DFT results

Task: estimate the harmonic transition-state theory on rev-vdW-DF2 result for the Al(C2H5)3 + RuCl2(CO)3 → Al(C2H5)3Cl + RuCl(CO)3 reaction with all species adsorbed on Al-terminated RuAl(100) (remark: this method missed its lab check on barriers; a pose with a barely broken bond is lower; only an estimate, as no saddle converged).
Answer: log10 k_b (s⁻¹ per site, unit coverages) at 300 °C 5.8

Task: estimate the ωB97X-D3(BJ) result for gaseous IrBr2⁻ (triplet, anion of: iridium dibromide).
Answer: charge on the Ir atom from Hirshfeld population analysis (HPA) -0.21 e, charge on each bromine atom by Hirshfeld partitioning -0.39 e, Ir Hirshfeld spin population 1.79 and Hirshfeld spin population per Br atom 0.10

Q: What does LC-ωPBE-D3(BJ)/SMD//B3LYP-D4 with no outer waters give for the aqueous equilibrium [TeO(OH)2(H2O)] + HF ⇌ [TeF(OH)3(H2O)] (remark: not checked against measurements, and ωB97M-V/SMD's mean absolute error on binding constants is 8.1 log units)?
A: The log K_eq at 25 °C is 6.3.

Q: What does DFT-HSE06 give for a substitutional fluorine impurity (F_O) in amorphous InGaZnO4 (at an O site originally bonded to In at 2.05 Å, In at 2.06 Å, In at 2.12 Å, Fermi level at the conduction band minimum, against ½F2 and ½O2) (remark: a learned potential made the glass; not checked against measurements; one site in one model; includes a lasting rearrangement of the glass)?
A: The E^f (q = -1) is 1.57 eV.

Q: What does DD-RSH-CAM give for Zn on Nb's site in ferroelectric LiNbO3 (R3c) (remark: the carriers may be the host's own; a charge may not be stable; a further charge may be stable)?
A: The most positive stable charge state is 3 e.

Task: estimate the transition-state theory on HSE06-D3(BJ)//r2SCAN+rVV10 (no better than guessing on published processes) result for the initial uptake of HfCl4 after the inhibitor bis(dimethylamino)dimethylsilane (100 Pa; a full layer wherever it stays) on a-Si3N4 (4.3 NH2/nm², 4.3 NH/nm²) vs. a-SiO2 (4.1 OH/nm²) (precursor at 10 Pa) (remark: r2SCAN+rVV10 missed its lab check on sticking probabilities; first steps on ideal surfaces, not a film's selectivity; one patch of a glass that a learned potential made; the slab has a lower form; this approach missed its lab check on selectivity; uptake on Si3N4 may be too high; uptake on SiO2 is rough).
Answer: lg of the rate of uptake on Si3N4 divided by the rate of uptake on SiO2, T = 150 °C 0.0, lg of the rate of uptake on Si3N4 divided by the rate of uptake on SiO2, T = 250 °C 0.2 and lg of the rate of uptake on Si3N4 divided by the rate of uptake on SiO2, T = 350 °C 0.7

Q: What does r2SCAN+rVV10 on rev-vdW-DF2 geometries give for an ordered monolayer of the carboxylic acid C12H24O2 (R-COOH → RCOO* + ½ H2, R = undecyl) on bare W(110) substrate (remark: this kind of calculation missed its lab check; at one density or more, a carboxylate has bent over, and binds through its carbon too)?
A: The packing density with the lowest energy per molecule among 3.54, 4.04 and 4.72 is 3.54 molecules/nm².

Q: What does optB86b-vdW on r2SCAN geometries give for dissolved Pt in NiSi (Pnma) (rich limits set by the pure elements or spontaneous vacancies, ignoring other compounds) (remark: the same calculation in r2SCAN missed its lab check; may not be converged with the cell's size; this route is in doubt)?
A: The equilibrium activation energy Q for diffusion via Si vacancies in the Ni-rich limit, measured from its lowest-energy site is 2.22 eV and the Q (V_Si mechanism, equilibrium, Si-rich, from the most stable site) is 5.17 eV.

Q: What does HSE06 on r2SCAN geometries give for Si3Ge (P-4m2) with B on 4.17% of the Si sites (1.5×10²¹ cm⁻³) (ordered alloy, periodic array of neutral dopants, site beside 4 Si, at the undoped r2SCAN lattice, site symmetry -42m, no spin-orbit coupling) (remark: not checked against measurements; another form is close in energy, and other methods may prefer it)?
A: The free-hole density normalized to the dopant density (p/N_dop) is 1.

Task: estimate the rev-vdW-DF2 result for an ordered monolayer of the alkyne C8H6 (R-C≡CH → RCC* + ½ H2, R = phenyl) on bare Mo(110) substrate (remark: this kind of calculation missed its lab check).
Answer: packing density with the lowest energy per molecule among 3.58, 4.09 and 4.77 3.58 molecules/nm²

Q: What does rev-vdW-DF2 give for the reaction Ni(EtCp)* + O* → Ni(cyclo[C(CHCH3)CHCHCHCH])* + OH* on Ni(111) (remark: this method missed its lab check; the barrier may be too low, as DFT didn't follow the whole path)?
A: The activation energy E_a (reference: reactants adsorbed separately) is 0.85 eV.

Task: estimate the LAK + Boltzmann transport with a constant relaxation time result for Ge3Rh5 (Pbam, no. 55) (r2SCAN structure, axes c < a < b) (remark: the same calculation in r2SCAN missed its lab check on Hall coefficients for a constant mean free path; a component's sign depends on the scattering that is assumed).
Answer: low-field ordinary Hall constant at 295 K for a field applied along the a direction (positive if hole-like) -1.19 ×10⁻¹⁰ m³/C, ordinary Hall coefficient R_0 at 295 K in a weak field parallel to b (negative for electron-like carriers) 2.55 ×10⁻¹⁰ m³/C, low-field ordinary R_H (295 K, H ∥ c) -0.082 ×10⁻¹⁰ m³/C and orientationally averaged weak-field ordinary Hall coefficient at 295 K 0.427 ×10⁻¹⁰ m³/C

Q: What does optB88-vdW//r2SCAN+rVV10 give for the reaction Ru(C6H6)(chd·H)* + H2 → RuH(C6H6)* + chd·H2 on amorphous SiO2 with 4.1 OH per nm², carrying the product of O-H* + Ru(C6H6)(chd) → O-Ru(C6H6)(chd·H)* (1.45 nm² cell) (remark: not checked against measurements; one patch of a glass that a learned potential made; the precursor's own reaction is doubtful; the reference surface relaxed to a lower form; the slab has a lower form)?
A: The ΔE, separated reactants → adsorbed products is 0.41 eV, the E(separated products) − E(separated reactants) is 1.07 eV and the E_des of the gaseous product is 0.67 eV.

Q: What does harmonic transition-state theory on optB88-vdW//rev-vdW-DF2 give for the dissociation of adsorbed BBB into adsorbed B2 and B on Rh(211) (remark: the same calculation in rev-vdW-DF2 missed its lab check on barriers; the surface itself rearranges; the saddle has no imaginary mode on a rigid slab)?
A: The log10 k_fwd (s⁻¹) at 200 °C is 9.9, the log10 k_fwd (s⁻¹) at 300 °C is 10.4 and the log10 k_fwd (s⁻¹) at 400 °C is 10.8.

Q: What does HSE06 on r2SCAN+rVV10 geometries give for HfO2 with the tetragonal P42/nmc structure (clamped to the polar phase's (111) plane at -3% biaxial strain, in its own lowest orientation) (remark: not checked against measurements; the tetragonal cell is distorted, and is tetragonal only on average)?
A: The theoretical energy band gap is 6.6 eV.

Task: estimate the scalar-relativistic CCSD(T) result for an isolated neutral Be–Ta atom pair (lowest electronic state found, relative to the separate atoms) (remark: not checked against measurements; lacks spin-orbit coupling, which matters here).
Answer: interatomic potential at 0.7 Å 157.6 eV, interatomic potential at 0.8 Å 96.21 eV, interatomic potential at 0.9 Å 59.18 eV, interatomic potential at 1 Å 36.77 eV, interatomic potential at 1.1 Å 23.35 eV and interatomic potential at 1.2 Å 15.34 eV

Task: estimate the ωB97X-D3(BJ) result for gaseous PtO⁻ (doublet, anion of: platinum monoxide).
Answer: charge on the Pt atom from Hirshfeld population analysis (HPA) -0.50 e, charge on the O atom from Hirshfeld population analysis (HPA) -0.50 e, Pt Hirshfeld spin population 0.53 and O Hirshfeld spin population 0.47

Q: What does rev-vdW-DF2//r2SCAN+rVV10 give for the reaction SiH4(g) → SiH3* + H* (dissociative adsorption) at two bonded surface atoms (bare Si and bare Si) on otherwise H-covered Si(110) (1.25 nm² cell) (remark: r2SCAN+rVV10 missed its lab check on barriers)?
A: The activation energy with respect to the adsorbed reactant is 0.42 eV, the apparent barrier referenced to separated reactants is 0.09 eV, the E_a,rev is 2.21 eV and the overall barrier height, largest energy difference between any state and a later, higher one is 0.42 eV.

Task: estimate the B2GP-PLYP-D3(BJ)//ωB97X-D3(BJ) result for the gas-phase dissociative electron attachment e⁻ + Zn(OH)(Me-amd) → Zn(Me-amd)⁻ (rearranged) + OH (Me-amd: N,N'-dimethylacetamidinato) (remark: not checked against measurements).
Answer: thermodynamic threshold (T = 0 K) 2.92 eV

Q: What does r2SCAN+rVV10//rev-vdW-DF2 give for the reaction CH2NCH2* → CH2N* + CH2* on Hf/N-terminated HfN(100) (remark: the same calculation in rev-vdW-DF2 missed its lab check; the program warned about an electronic state)?
A: The forward barrier E_a,fwd, referenced to the adsorbed reactant is 0.84 eV.

Q: What does HSE06//r2SCAN+rVV10 give for initially bare α-Al2O3(0001) with 5.1 × 10¹⁴ O atoms/cm² each replaced by 2 Cl (1.37 nm² cell) (remark: a rebuilt layer, which a real surface needn't reach)?
A: The valence band edge of the slab, referenced to the vacuum level is -8.74 eV and the lowest empty electronic level of the slab, measured from vacuum is -4.45 eV.

Task: estimate the ωB97X-D3(BJ) result for gaseous SbH2(SiH3) (name: dihydrido(silyl)antimony).
Answer: center-to-ligand Sb-H separation 1.700 Å, Sb–Si separation 2.539 Å, H–Sb–H interatomic angle 92 deg and bond angle ∠(H–Sb–Si) 92 deg

Task: estimate the DFT-HSE06 result for the point defect Ti_{i} in beta-Ga2O3 (C2/m, no. 12).
Answer: nearest-neighbour Ti–O distance, charge state +4 1.82 Å, nearest-neighbour Ti–O distance, charge state +3 1.88 Å and nearest-neighbour Ti–O distance, charge state +2 1.86 Å

Task: estimate the r2SCAN+rVV10 result for fluorinated rutile-type TiO2(110) (restructured, F in on-top and bridging positions) after a surface uptake of 3.5 HF nm⁻² (1.15 nm² cell) (remark: a rebuilt layer, which a real surface needn't reach; sensitive to the slab's thickness).
Answer: total number of ruptured back bonds in the cell 5

Task: estimate the B3LYP-D4/C-PCM result for aqueous SiH(GeH3)F-H (before any attack on the bond shown by the dash).
Answer: Si(central)–H(leaving) bond length 1.482 Å

Q: What does PBE0-D3(BJ) give for the gas-phase reaction Ga(OtBu) → Ga + OtBu (remark: not checked against measurements)?
A: The bond strength as the dissociation enthalpy at T = 298 K is 387.7 kJ/mol and the molar reaction entropy Δ_rS_m at 298 K and 1 bar is 116 J/(mol K).

Task: estimate the PBE0-D3(BJ)//ωB97X-D3(BJ) result for the gas-phase dissociative ionization e⁻ + PdCp(OH) → Pd(OH)⁺ + Cp + 2 e⁻ (remark: not checked against measurements; a ground state's spin is unsure).
Answer: thermodynamic threshold (T = 0 K) 11.11 eV

Q: What does r2SCAN ΔSCF on r2SCAN+rVV10 geometries give for a C atom (bonded to O, and to Ru of the surface) of intact adsorbed CO on bare Ru(0001) (coverage 0.99 per nm²)?
A: The Fermi-referenced C 1s XPS binding energy calibrated to a single measured peak is 285.58 eV.

Task: estimate the RPBE on rescaled r2SCAN geometries result for a free-standing 4.01 nm thick (111) film of Al3Sc (Pm-3m) (17 atomic layers) (remark: not checked against measurements).
Answer: E − E_bulk per atom at 0 K 0.059 eV/atom and effective surface energy γ_eff at 0 K (excess energy per nominal area) 1.09 J/m2

Q: What does RPBE give for H2S adsorbed on the clean Ta(110) surface (coverage 0.81 per nm², intact) (remark: the same calculation in r2SCAN+rVV10 missed its lab check; at best metastable, as a reacted form is lower in r2SCAN+rVV10)?
A: The adsorption energy E_ads (negative = exothermic) is -0.67 eV.

Task: estimate the r2SCAN+rVV10 result for the reaction N-H* + HfI4 → N-HfI3* + HI at a full inhibitor layer of acetic acid (bound by AcOH + NH2* → C2H3O2* + NH3; 4.3 per nm²) on amorphous Si3N4 with surface densities of 4.3 NH2 and 4.3 NH per nm² (1.16 nm² cell) (remark: not checked against measurements; its edge-sharing tetrahedra may be unusually reactive; one patch of a glass that a learned potential made; the slab has a lower form).
Answer: transition-state energy referenced to the reactants at infinite separation 0.36 eV, energy barrier with respect to the adsorbed state 1.77 eV, ΔE_TS, inhibited minus uninhibited surface, each at its best site 1.71 eV, ΔE, separated reactants → adsorbed products -0.15 eV and E(separated products) − E(separated reactants) -0.13 eV

Q: What does HSE06 on r2SCAN geometries give for an O atom (bonded to 1 In, 1 Ga and 1 Zn at 1.81 to 2.04 Å) in amorphous multicomponent oxide with In, Ga and Zn cations in a mole ratio of 2:2:1 (defect-free, quenched sample 5) (remark: such values missed their lab check; a learned potential made the glass)?
A: The ¹⁷O quadrupole coupling constant (C_Q) is 6.51 MHz.